RbLiUTe3 (Cmcm) by r2SCAN+rVV10 -> average Bader volume of Rb 29.3 Å3, average Bader volume of Li 3.8 Å3, average Bader volume of U 22.9 Å3, average Bader volume of Te 49.4 Å3
tetragonal Rh₆MoTa (P4/mmm, no. 123) by r2SCAN -> Ta-5d N(E_F) per eV per Ta atom 0.24, Mo-4d N(E_F) per eV per Mo atom 0.51, Rh-4d N(E_F) per eV per Rh atom 0.60
tetragonal ordered Mg₀.₂₅Hg₀.₂₅Zn₀.₅Se (I4̄2m, no. 121) by r2SCAN+rVV10 -> V_zz at the Mg nucleus -0.77 ×10²¹ V/m², asymmetry parameter of the electric field gradient at Mg 0.00, Mg quadrupolar coupling magnitude 3.69 MHz, highest zero-field quadrupole resonance frequency of the Mg nuclei 1.11 MHz, V_zz at the Zn nucleus 1.06 ×10²¹ V/m², asymmetry parameter of the electric field gradient at Zn 0.00
Mo3B (Cmcm) by r2SCAN -> product of resistivity and electron mean free path along the least favourable axis 14.3 ×10⁻¹⁶ Ω m²
monoclinic HfK₃S₃ (C2/m, no. 12) by r2SCAN+rVV10 -> calculated band gap E_g 0.54 eV
monoclinic V₂NiO₆ (C2/m, no. 12) by r2SCAN+U -> incompressibility 64 GPa
monoclinic Al₄Zn₃Ag (C2/m, no. 12) by r2SCAN -> Ag-4d N(E_F) per eV per Ag atom 0.054, Zn-3d N(E_F) per eV per Zn atom 0.012, Al-3p N(E_F) per eV per Al atom 0.28
Mg8InSn4 (Pm-3m) by r2SCAN -> In-5s N(E_F) per eV per In atom 0.078, In-5p N(E_F) per eV per In atom 0.86, Sn-5s N(E_F) per eV per Sn atom 0.057, Sn-5p N(E_F) per eV per Sn atom 0.13
CrIr (Pmma) by r2SCAN -> elastic stiffness C11 478 GPa, elastic stiffness C12 95.4 GPa, elastic stiffness C13 126 GPa, elastic stiffness C22 455 GPa, elastic stiffness C23 137 GPa, elastic stiffness C33 449 GPa
monoclinic TcAu₂Br₆ (C2/c, no. 15) by r2SCAN+rVV10 -> formation energy per atom -0.32 eV per atom
monoclinic Bi₂Ba₄S (C2/m, no. 12) by r2SCAN+rVV10 -> electron band mass 0.41 m_0
orthorhombic Pd₈Ba₂P (Amm2, no. 38) by r2SCAN -> V_zz at the Ba nucleus -4.55 ×10²¹ V/m², asymmetry parameter of the electric field gradient at Ba 0.38, Ba quadrupolar coupling magnitude 26.0 MHz, highest zero-field quadrupole resonance frequency of the Ba nuclei 13.3 MHz, V_zz at the P nucleus 1.93 ×10²¹ V/m², asymmetry parameter of the electric field gradient at P 0.70
tetragonal PdMg₄Y₅ (P4/mmm, no. 123) by r2SCAN -> calculated band gap E_g 0.00 eV
orthorhombic K₂B₂Se₃O₁₀ (Pnma, no. 62) by r2SCAN shifted to the HSE06 gap -> n (E ∥ a, λ = 589 nm) 1.71, RI at 589 nm (along b) 1.66, real part of the refractive index for E ∥ c at 589 nm 1.72
yttrium aluminium monoclinic (Al₂Y₄O₉) by r2SCAN -> band-gap shift per unit pressure 33.5 meV/GPa, calculated change in band gap per unit volumetric strain -4.79 eV, calculated direct-gap volume deformation potential a_V -5.06 eV, hydrostatic bulk modulus 143 GPa
orthorhombic WTa₅As₂ (Immm, no. 71) by r2SCAN -> lightness in the CIE L*a*b* color space 78, redness (a*) 1, yellowness (b*) 4, chroma in the CIE L*a*b* colour space 4